Calculated properties

DFT (r2SCAN) predicts that Ni$_{7}$Zn$_{2}$Ga$_{3}$ in Fmmm has a density ρ of 9.03 g/cm³, an energy relative to competing phases of 17 meV atom⁻¹, a cohesive energy of 3.96 eV/atom and an electronic DOS g(E$_{F}$) of 0.41 per eV per atom.
DFT (r2SCAN) gives rock-salt MgS in Fm-3m a density ρ of 2.67 g/cm³, an energy relative to competing phases of -843 meV atom⁻¹ and a cohesive energy of 4.00 eV/atom. As measured, MgS (Fm-3m) has a density of 2.68 g/cm³ (cubic, 298 K) and a cohesive energy of 739 kJ/mol (heats of formation).
DFT (r2SCAN) predicts that La$_{3}$Cu$_{2}$In$_{3}$ in C2/m has a density ρ of 7.11 g/cm³, an energy relative to competing phases of 37 meV atom⁻¹, a cohesive energy of 3.82 eV/atom and an electronic DOS g(E$_{F}$) of 0.85 per eV per atom.
r2SCAN+U gives Cr$_{2}$GeO$_{6}$ in P4$_{2}$/mnm a density ρ of 5.33 g/cm³, an energy relative to competing phases of 31 meV atom⁻¹ and an electronic DOS g(E$_{F}$) of 0.13 per eV per atom.
r2SCAN+U predicts that β-VTeO$_{4}$ has a density ρ of 4.95 g/cm³ and an energy relative to competing phases of 10 meV atom⁻¹.
DFT (r2SCAN) gives ZrPd$_{7}$ in P4/mmm a density ρ of 11.21 g/cm³, an energy relative to competing phases of 26 meV atom⁻¹, a cohesive energy of 4.76 eV/atom and an electronic DOS g(E$_{F}$) of 0.85 per eV per atom.
DFT (r2SCAN) predicts that Sc$_{2}$SeS$_{2}$ in Fddd has a density ρ of 3.46 g/cm³, an energy relative to competing phases of 1 meV atom⁻¹ and a cohesive energy of 5.42 eV/atom.
DFT (r2SCAN) gives RhAl$_{2}$Si$_{2}$ in C2/m a density ρ of 4.60 g/cm³, an energy relative to competing phases of 148 meV atom⁻¹, a cohesive energy of 4.77 eV/atom and an electronic DOS g(E$_{F}$) of 0.23 per eV per atom.
DFT (PBEsol) predicts that Ba$_{11}$Cd$_{8}$Bi$_{14}$ in C2/m has a density ρ of 7.64 g/cm³, an energy relative to competing phases of -1 meV atom⁻¹ and an electronic DOS g(E$_{F}$) of 0.18 per eV per atom.
r2SCAN+U predicts that Ba$_{2}$V$_{2}$O$_{7}$ in P-1 has a density ρ of 4.50 g/cm³ and an energy relative to competing phases of -19 meV atom⁻¹.
r2SCAN+rVV10 predicts that ScZr$_{2}$In in P4/mmm has a density ρ of 6.40 g/cm³, an energy relative to competing phases of 40 meV atom⁻¹, a cohesive energy of 5.00 eV/atom and an electronic DOS g(E$_{F}$) of 0.89 per eV per atom.
DFT (r2SCAN) predicts that takedaite (Ca$_{3}$(BO$_{3}$)$_{2}$) has a density ρ of 3.13 g/cm³, an energy relative to competing phases of -52 meV atom⁻¹ and a cohesive energy of 6.39 eV/atom. Experiment gives Ca3(BO3)2 (R-3c) a density of 3.096 g/cm³ (calculated from X-ray cell).